Calculated properties

- O vacancy with added F near the amorphous Al$_{2}$O$_{3}$/amorphous SiO$_{2}$ interface, 0.6 Å into the amorphous Al2O3 from interface 1: HISS (remark: one site in one model; includes a wider rearrangement of the stack; an unsure charge correction; not checked against measurements) binding energy with respect to atomic F (positive = exothermic binding), q = +1 → +1 7.74 eV
- V_O + F near the interface of a-SiO$_{2}$ on a-InGaZnO$_{4}$ (model 2), 6.4 Å into the amorphous InGaZnO4 from interface 2: r2SCAN (remark: one site in one model; includes a wider rearrangement of the stack; a lower structure may be missing; not checked against measurements) E$_{bind}$ of F (isolated-atom reference, positive = stable against loss of the atom), E$_{F}$ at the amorphous InGaZnO$_{4}$ VBM 3.11 eV, energy gain on capture of a free F atom (positive if bound), Fermi level at the centre of the a-InGaZnO$_{4}$ gap 3.86 eV, energy released on binding a free F atom, with the Fermi level at the conduction-band minimum of amorphous InGaZnO$_{4}$ 4.62 eV
- near-interface N_O plus F in an a-Al$_{2}$O$_{3}$/a-InGaZnO$_{4}$ stack, 2.5 Å into the amorphous InGaZnO4 from interface 1: r2SCAN (remark: one site in one model; includes a wider rearrangement of the stack; not checked against measurements) binding energy with respect to atomic F (positive = exothermic binding), q = +1 → +1 3.78 eV
- Si dangling bond with three O neighbors and an added F atom near the polar 4H-SiC/SiO$_{2}$ interface, 4.6 Å into the amorphous SiO2 from interface 1, the Si face, (0001), of 4H-SiC against SiO2: r2SCAN (remark: one site in one model; the site was built around H, so may be tight; a lower structure may be missing; not checked against measurements) binding energy with respect to atomic F (positive = exothermic binding), q = 0 → 0 7.04 eV, energy required to remove the bound F as a free atom when the Fermi level lies at the 4H-SiC valence band maximum (VBM) 5.55 eV, energy cost of removing the bound F as a free atom with E$_{F}$ at mid-gap of 4H-SiC 6.85 eV, BE w.r.t. free F atom (positive = bound, E$_{F}$ at 4H-SiC CB edge) 7.04 eV